Calculated properties

Calculations on hexagonal Ti6AlSiC4 (space group P-6m2, no. 187) (-1% uniaxial strain along [11-20]) with GGA-PBE yield an electronic DOS in a window of about ±0.4 eV centered on the Fermi energy of 0.323 states/eV per atom, a strain energy E_s of 1.343 meV/atom and a uniaxial stress (tension positive) of -3.303 GPa.

With rev-vdW-DF2, we obtain for orthorhombic Ru3Cu2NiAl6 (space group Cmmm, no. 65) (-3.6% uniaxial strain along [010], other dimensions held) an electronic DOS in a window of about ±0.4 eV centered on the Fermi energy of 0.298 states/eV per atom.